Compound; Symmetry; Functional; Result
monoclinic Cu₂ZrTe₂S; C2/m; DFT (r2SCAN); "nearest neighbours (Cu–S) 2.31 Å; nearest neighbours (Zr–S) 2.40 Å; nearest neighbours (Cu–Te) 2.56 Å"
monoclinic Hf₂V₃Ga₄; P2₁/c; DFT (r2SCAN); "nearest neighbours (Ga–Ga) 2.49 Å; nearest neighbours (V–Ga) 2.49 Å; nearest neighbours (Hf–Ga) 2.71 Å"
Ba3Au4Ga2; C2/m; DFT (r2SCAN); "nearest neighbours (Au–Ga) 2.60 Å; nearest neighbours (Ba–Au) 3.41 Å"
BaRh2Ga5; Immm; DFT (r2SCAN); "nearest neighbours (Rh–Ga) 2.35 Å; nearest neighbours (Ba–Ga) 3.50 Å"
orthorhombic Ra₃Al₂Ge₂; Immm; DFT (r2SCAN); "nearest neighbours (Al–Al) 2.61 Å; nearest neighbours (Al–Ge) 2.61 Å; nearest neighbours (Ra–Ge) 3.62 Å; nearest neighbours (Ra–Al) 3.63 Å"
monoclinic Ag₂Mn₂Fe(PO₄)₃; C2; r2SCAN+U; "nearest neighbours (P–O) 1.52 Å; nearest neighbours (Fe–O) 1.96 Å; nearest neighbours (Mn–O) 2.05 Å; nearest neighbours (Ag–O) 2.36 Å"
hexagonal BaAl₃; P6₃/mmc; DFT (r2SCAN); "nearest neighbours (Al–Al) 2.75 Å; nearest neighbours (Ba–Al) 3.55 Å"
Ca5Al2Si2N8; Pbcn; DFT (r2SCAN); "nearest neighbours (Si–N) 1.70 Å; nearest neighbours (Al–N) 1.84 Å; nearest neighbours (Ca–N) 2.37 Å"
FeThCl6; C2/c; r2SCAN+U+rVV10; "nearest neighbours (Fe–Cl) 2.49 Å; nearest neighbours (Th–Cl) 2.68 Å"
Cs2Sb3O8; C2/m; DFT (r2SCAN); "nearest neighbours (Sb–O) 1.99 Å; nearest neighbours (Cs–O) 2.95 Å"
triclinic Ba₄N; P-1; r2SCAN+rVV10; "nearest neighbours (Ba–N) 2.54 Å; nearest neighbours (Ba–Ba) 3.47 Å"
hexagonal tantalum ditelluride; P-6m2; r2SCAN+rVV10; nearest neighbours (Ta–Te) 2.79 Å
orthorhombic TaWMo₂; Immm; DFT (r2SCAN); "nearest neighbours (W–Mo) 2.73 Å; nearest neighbours (Ta–W) 2.77 Å"
tetragonal rubidium tetrafluoroferrate(III); P4/mmm; r2SCAN+U; "nearest neighbours (Fe–F) 1.89 Å; nearest neighbours (Rb–F) 3.05 Å"
orthorhombic Y₆ZnS₄; Cmcm; DFT (r2SCAN); "nearest neighbours (Y–S) 2.72 Å; nearest neighbours (Y–Zn) 2.97 Å"
ThMgCu2Si2; P-3m1; DFT (r2SCAN); "nearest neighbours (Cu–Si) 2.40 Å; nearest neighbours (Mg–Cu) 2.73 Å; nearest neighbours (Th–Si) 3.05 Å"